{"formula": "Mo(110) (clean surface)", "case": "surface Mo atom (bonded to H and 10 Mo, and to 2 B of the adsorbate; level with the adsorbate-free surface's top heavy atom) beside reacted B2H6 (split into B2H5 (on Mo) and H (on Mo)), adsorbate coverage of 0.89 per nm²", "xc": "r2SCAN+rVV10", "remark": "other products may be lower", "d_Mo-H [Å]": 2.03, "shortest Mo-Mo bond distance [Å]": 2.66, "longest Mo–Mo bond [Å]": 3.15, "closest Mo–B contact distance to the adsorbate [Å]": 2.29, "d_max(Mo–B) to the adsorbate [Å]": 2.34}
{"formula": "Pt(111) with 3.7 Cl per nm² on its terrace", "case": "etch step *PtCl2 + *Cl → PtCl3(g) (the Pt is an adatom, and takes Cl from the terrace), 1.07 nm² cell", "xc": "rev-vdW-DF2//r2SCAN+rVV10", "remark": "not checked against measurements; its electronic state is in doubt", "reaction energy excluding product desorption [eV]": -0.14, "ΔE_r to the lowest-energy adsorbed product found [eV]": -0.21}
{"formula": "amorphous In-Ga oxide (In:Ga = 1:5)", "case": "O atom (bonded to 1 In and 2 Ga; 2.83 Å from the defect) at an O vacancy holding one H (charge -1; as H on metal; the missing O was bonded to 3 Ga; nearest metals Ga at 1.6 Å, In at 1.8 Å, Ga at 2.1 Å, Ga at 3.1 Å and Ga at 3.4 Å)", "xc": "r2SCAN", "remark": "not checked against measurements; a learned potential made the glass; metals trap two of the electrons, and in HSE06 such forms are almost never as stable as charge +1; without the cell's charged background, about 0.2 eV higher per unit of positive charge; with the core hole its sign may differ", "initial-state ΔBE(O 1s) vs. the O mean in the defect-free film [eV]": -0.92, "initial-state O 1s core-level binding energy shift relative to the same atom in the defect-free structure [eV]": -0.85}
{"formula": "gas-phase dissociative electron attachment e⁻ + (SiMe2OMe)2O → CH3Si(O)(CH3)OSi(CH3)2OCH3 + CH3⁻", "case": "parent molecule: 1,3-dimethoxytetramethyldisiloxane", "xc": "ωB97M-V//ωB97X-D3(BJ)", "remark": "not checked against measurements", "0 K thermochemical limit for the reaction [eV]": 3.92}
{"formula": "α-cristobalite SiO2(101) with 4.9 F per nm²", "case": "reaction Si* + F* + H2O(g) → Si(OH)* + HF(g) at a top Si atom (originally bonded to 3 O and 1 F), 1.63 nm² cell", "xc": "RPBE//r2SCAN+rVV10", "remark": "not checked against measurements", "reaction energy of the ligand's uptake [eV]": 0.38}
{"formula": "gaseous SiCl(NMe2)", "case": "name: chloro(dimethylamido)silicon", "xc": "ωB97M-V//ωB97X-D3(BJ)", "energy of the relaxed cation relative to the cation at the neutral geometry [eV]": -0.51}
{"formula": "OOH adsorbed on the Ru(0001) surface", "xc": "rev-vdW-DF2", "remark": "a bond is so stretched that an adsorbate may be little more than its pieces; some starts fell apart, so it may be short-lived", "d_min(O–Ru), adsorbate O to surface Ru [Å]": 2.08, "O-H bond length of the adsorbed species [Å]": 0.98}
{"formula": "m-zirconium oxide", "case": "Sr_Zr center, using elemental reference phases for the atomic chemical potentials", "xc": "HSE06", "remark": "a hybrid suits this metal reservoir poorly; not checked against measurements", "defect formation energy with E_F halfway between the VBM and CBM [eV]": 4.91, "most stable charge state with the Fermi level at midgap [e]": -2, "E_form at the VBM (q = 0) [eV]": 7.57, "E_form at the VBM (q = -2) [eV]": 10.18}
{"formula": "amorphous oxide with a metal composition of In:Ga:Zn = 4:1:1", "case": "O atom (bonded to 4 In; 3.84 Å from the defect) at interstitial H (charge +1; as a hydroxyl; nearest metals Zn at 2.3 Å, In at 2.6 Å, Ga at 2.7 Å, In at 2.7 Å and In at 2.9 Å)", "xc": "r2SCAN", "remark": "not checked against measurements; a learned potential made the glass; includes a lasting rearrangement of the glass; without the cell's charged background, about 0.2 eV higher per unit of positive charge; with the core hole its sign may differ", "initial-state ΔBE(O 1s) vs. the O mean in the defect-free film [eV]": 0.41, "initial-state O 1s core-level binding energy shift relative to the same atom in the defect-free structure [eV]": 0.23}
{"formula": "Pd5AlI2", "sg": "I4/mmm", "case": "r2SCAN structure", "xc": "r2SCAN + SOC", "remark": "without dispersion, so weakly bound layers or chains may lie too far apart", "mean Fermi velocity v_F [×10⁵ m/s]": 3.98}
{"formula": "freestanding (011)-oriented Hf₀.₅Zr₀.₅O₂ thin film 8 cation layers thick, cut from the ferroelectric orthorhombic Pca2_1 phase", "case": "polar along c, alternating Hf/Zr cation planes, 37 Å² surface cell with 1 O per face exchanged for 2 Cl each, faces named after the polarization direction as cut", "xc": "PBEsol on r2SCAN+rVV10 geometries", "remark": "not checked against measurements; the film left that phase as it relaxed, and what it became depends on the search; rough, as the bare film leaves this phase", "reaction energy relative to the bare film per O replaced by 2 Cl, consuming HCl and releasing H₂O (negative if favorable) [eV]": -1.440}
{"formula": "monoclinic P21/c Hf₀.₅Zr₀.₅O₂ doped with 6.25% Ce on the cation sites", "case": "lattice-matched to the polar phase's (111) plane under 0% biaxial strain, own minimum-energy orientation, cation disorder from a single Hf₁₅Zr₁₅Ce₂O₆₄ SQS", "xc": "r2SCAN", "remark": "not checked against measurements; the monoclinic phase is strongly distorted", "shortest cell edge in the pseudocubic setting [Å]": 5.100, "intermediate axis length of the pseudocubic unit cell [Å]": 5.216, "longest cell edge in the pseudocubic setting [Å]": 5.435}
{"formula": "non-crystalline InGaZnO₄", "case": "O atom (neighbours Ga at 1.86 Å (which has 5 O), Zn at 1.97 Å (4 O), Zn at 2.14 Å (5 O), In at 2.20 Å (5 O)), defect-free, melt-quenched sample 6, broadened by 1 eV, energy scale aligned to the experimental peak of ZnO", "xc": "r2SCAN with a full core hole", "remark": "such values missed their lab check; a learned potential made the glass", "O K-edge XANES onset energy at σ = 0.25 Mb [eV]": 532.46, "intensity-weighted mean energy of the O K-edge absorption (528–548 eV) [eV]": 538.59, "energy of the 1st of 3 peaks in the oxygen K-edge X-ray absorption spectrum [eV]": 535.0, "energy of the 2nd of 3 peaks in the O K-edge XANES [eV]": 537.4, "O K-edge absorption peak energy (3rd of 3 peaks) [eV]": 539.7}
{"formula": "amorphous In-Zn oxide (In:Zn = 5:1)", "case": "Zn atom (bonded to 5 O; 3.89 Å from the defect) at interstitial H (charge -1; as H on metal; nearest metals In at 1.9 Å, In at 2.0 Å, In at 2.7 Å, In at 2.9 Å and In at 3.4 Å)", "xc": "r2SCAN", "remark": "such values missed their lab check; a learned potential made the glass; usually not the lowest form at this charge; includes a lasting rearrangement of the glass", "⁶⁷Zn NMR quadrupolar coupling parameter C_Q [MHz]": -15.2, "electric field gradient asymmetry parameter": 0.43}
{"formula": "solid Ga(NMe3)H3", "case": "molecular crystal, space group R3", "xc": "r2SCAN+rVV10//rev-vdW-DF2", "remark": "the same calculation in rev-vdW-DF2 missed its lab check on differences between like compounds", "electronic sublimation energy (no vibrational corrections) [kJ mol⁻¹]": 68.5, "subl. enthalpy (298 K) [kJ mol⁻¹]": 63.6}
{"formula": "amorphous oxide with a metal composition of In:Ga:Zn = 2:2:1", "case": "O atom (bonded to 2 In, 1 Ga and 1 Zn; 3.80 Å from the defect) at interstitial H (charge -1; as a hydroxyl; nearest metals Zn at 2.6 Å, In at 2.7 Å, In at 2.8 Å, In at 3.0 Å and Ga at 3.2 Å)", "xc": "HSE06 on r2SCAN geometries", "remark": "such values missed their lab check; a learned potential made the glass; metals trap two of the electrons, and in HSE06 such forms are almost never as stable as charge +1; includes a lasting rearrangement of the glass", "¹⁷O quadrupolar coupling constant C_Q [MHz]": 2.54}
{"formula": "greenockite (cadmium(II) sulfide)", "case": "Tiᵢ center", "xc": "r2SCAN+rVV10", "remark": "the spin is unsure; a lower state may be missing", "number of unpaired electrons in the +3 charge state": 1, "number of unpaired electrons in the +2 charge state": 2, "number of unpaired electrons in the +1 charge state": 3, "m_loc(Ti), q = +3, PAW-sphere projection [μB]": 0.93, "m_loc(Ti), q = +2, PAW-sphere projection [μB]": 1.61, "m_loc(Ti), q = +1, PAW-sphere projection [μB]": 1.85}
{"formula": "bare (0001) surface of α-Al₂O₃", "case": "surface Al atom (bonded to 3 O, and to C of the adsorbate; 0.5 Å above the adsorbate-free surface's top heavy atom) beside reacted AlMe2(OiPr) (split into C4H10AlO (on Al and O) and CH3 (on Al)), adsorbate coverage of 0.73 per nm²", "xc": "r2SCAN ΔSCF on r2SCAN+rVV10 geometries", "remark": "its lab check passed, but had no case like this; other products may be lower", "Al 2p3/2 chemical shift referenced to the substrate's own Al 2p3/2 line [eV]": -0.61, "initial-state term of ΔE_B(Al 2p3/2) relative to the substrate line [eV]": -0.87, "ΔBE_final(Al 2p3/2) vs. substrate peak [eV]": 0.26}
{"formula": "bulk GaN (P63mc) in which germanium occupies 2.78% of the nitrogen positions (impurity density 1.2×10²¹ cm⁻³)", "case": "neutral dopants in a periodic supercell, undoped r2SCAN lattice parameters, without SOC", "xc": "TASK on r2SCAN geometries", "remark": "not checked against measurements; the valence band edge is ill-defined", "theoretical average majority-spin in-gap impurity band energy relative to the VBM [eV]": 0.75, "theoretical lower edge of the spin-up (majority) impurity band in the bandgap relative to E_V [eV]": 0.31, "theoretical in-gap impurity band (IB) upper edge for majority spin (VBM = 0) [eV]": 1.13, "occupied fraction of the impurity-derived majority-spin gap states [%]": 100, "Ge character of the majority-spin in-gap impurity band [%]": 30, "projection of the spin-up (majority) in-gap impurity band onto the atoms adjacent to Ge [%]": 23}
{"formula": "the reaction cyclo[CH(SiCl)CHCHCHCH]* → (Cp)* + SiCl* on Si-terminated PtSi(011) (axes b < a < c)", "xc": "optB88-vdW//rev-vdW-DF2", "remark": "not checked against measurements", "Δ_rE for separately adsorbed species [eV]": 0.46}
{"formula": "ZnO (zinc(II) oxide)", "case": "Nᵢ center, charge +1, spin 1, about Cs symmetry, nucleus: O with 4 Zn at 1.92 to 1.98 Å, 2.95 Å from the atom with the most spin, mean of 2 alike", "xc": "HSE06", "smallest-magnitude principal value of the ¹⁷O hyperfine tensor [MHz]": -2.77, "oxygen-17 hyperfine interaction tensor eigenvalue with the middle absolute value [MHz]": -2.87, "¹⁷O A-tensor eigenvalue of largest magnitude [MHz]": -9.32, "core spin-polarisation contribution to A_iso(¹⁷O) [MHz]": 1.60}
{"formula": "bare Cu(111) slab", "case": "reaction [C6H5S]* + RuO4 → [C6H5S]ORuO3* at a full inhibitor layer of benzenethiol (bound by PhSH → C6H5S* + ½ H2; 5.4 per nm²), less one molecule per cell,, 1.48 nm² periodic slab model", "xc": "optB88-vdW//r2SCAN+rVV10", "remark": "not checked against measurements", "adsorbed-product state energy with respect to the isolated reactants [eV]": -1.52}
{"formula": "Mo5Si3", "sg": "I4/mcm", "case": "C on Si's site, the 4a Si site", "xc": "PBEsol + defect scattering theory", "remark": "not checked against measurements", "direction-averaged residual resistivity per atomic percent in the dilute limit [μΩ cm per at.%]": 12.6}
{"formula": "near-interface Si dangling bond (back bonds: 2 N, 1 O) in Si₂N₂O on Si(001)", "case": "3.4 Å into the amorphous Si2N2O from interface 2, total charge 0, reaction: Si-H + NH3 → Si-NH2 + H2", "xc": "HISS", "remark": "one path at one site in one model; the bonds that change differ from those named; not checked against measurements", "energy of the initial state with respect to a lone neutral passivated site and a free NH₃ molecule [eV]": 0.63, "relative energy of the transition structure (zero: neutral passivated defect alone + gaseous NH₃) [eV]": 3.29, "ΔE of the final state (reference: passivated site alone at q = 0 and free NH₃) [eV]": 2.12}
{"formula": "BH₃* → BH₂* + H* on Rh(211)", "xc": "RPBE//rev-vdW-DF2", "remark": "not checked against measurements", "Δ_rE for separately adsorbed species [eV]": -0.34}
{"formula": "bare a-HfO₂", "case": "reaction Hf(CH3COO)* + CH3COOH(g) → Hf(CH3COO)2* + H* (on O) at a top Hf atom (originally bonded to 5 O), in-plane supercell area: 1.19 nm2", "xc": "ωB97M-V//r2SCAN+rVV10", "remark": "not checked against measurements; a state may be metastable; one patch of a glass that a learned potential made", "reaction energy of the ligand's uptake [eV]": -1.95}
{"formula": "amorphous oxide with a metal composition of In:Ga:Zn = 2:1:1", "case": "In atom (neighbours O at 2.11, 2.13, 2.16, 2.18 and 2.34 Å; nearest metal Zn at 2.96 Å; 2.08 Å from the defect) with the most spin in its sphere at an O vacancy (charge +1; the missing O was bonded to 3 In and 1 Zn; nearest metals In at 2.1 Å, Zn at 2.2 Å, In at 2.2 Å, In at 2.6 Å and Ga at 3.3 Å)", "xc": "LAK on r2SCAN geometries", "remark": "a learned potential made the glass; it may ionize in a larger cell; this form is never the stable one in HSE06", "spin-up minus spin-down s-electron count in the atomic PAW sphere [electrons]": 0.056, "on-site p spin magnetisation within the PAW radius [electrons]": 0.041, "d-projected spin population within the atomic PAW sphere [electrons]": 0.007}
{"formula": "Si(111), with one H on each top Si atom, after replacing 0.9 H per nm² by Br", "case": "removal of one surface atom as SiBr(g), 1.15 nm² cell", "xc": "HSE06//r2SCAN+rVV10", "remark": "not checked against measurements; an upper bound", "removal energy at the easiest site found, with any ligands taken from the surface [eV]": 6.29}
{"formula": "amorphous Si₃N₄ film surface with NH₂ and NH site densities of 4.3 and 4.3 nm⁻², respectively", "case": "reaction [C5H7O2]* + Mo(cht)(CO)3 → [C5H7O2]Mo(cht)(CO)2* + CO (Mo(cht)(CO)3 = tricarbonyl(cycloheptatriene)molybdenum) at a full inhibitor layer of acetylacetone (enol) (bound by Hacac + NH2* → C5H7O2* + NH3; 3.4 per nm²), 1.16 nm² supercell, gas pressure 10 Pa", "xc": "transition-state theory on ωB97M-V//r2SCAN+rVV10", "remark": "not checked against measurements; an unconfirmed saddle; its edge-sharing tetrahedra may be unusually reactive; one patch of a glass that a learned potential made; the slab has a lower form; with estimated vibrations", "activation energy for reaction out of the adsorbed state from the Arrhenius equation at 250 °C [eV]": 1.51, "log10 of the rate constant from the adsorbed state in s⁻¹ at 250 °C": -1.3, "log10 of the reverse rate constant in s⁻¹ at 250 °C": 6.6, "log10 of the reaction probability per impingement at T = 250 °C": -13.7}
{"formula": "hydroxylated (001) surface of anatase TiO₂, carrying 4.7 terminal OH per nm², with 3.1 HF per nm² adsorbed", "case": "removal of one surface atom as H2O(g), in-plane supercell area: 1.28 nm2", "xc": "RPBE//r2SCAN+rVV10", "remark": "not checked against measurements; an upper bound", "removal energy at the easiest site found, with any ligands taken from the surface [eV]": 0.32}
{"formula": "the reaction 3 Ir(acac)3(g) + 5/3 Si3H8(g) → Ir3Si5(s) + 9/2 CH3CHCH2(g) + 9 CH2CO(g) + 9/2 C2H4(g) + 9/2 CO2(g) + 20/3 H2(g)", "case": "acac: acetylacetonate", "xc": "r2SCAN+rVV10//rev-vdW-DF2", "remark": "this method missed its lab check, putting depositions too far uphill", "E_elec(products) − E_elec(reactants) [eV]": 10.66, "Gibbs reaction energy at 200 °C, all gases at 1 bar each [eV]": -9.34, "Gibbs reaction energy at 300 °C, all gases at 1 bar each [eV]": -13.06, "Gibbs reaction energy at 400 °C, all gases at 1 bar each [eV]": -16.75}
{"formula": "gas-phase dissociation GeMe3(tBu) → GeMe2(tBu) + CH3", "xc": "PBE0-D3(BJ)//ωB97X-D3(BJ)", "remark": "not checked against measurements", "bond dissociation energy (BDE) at 0 K [eV]": 3.33}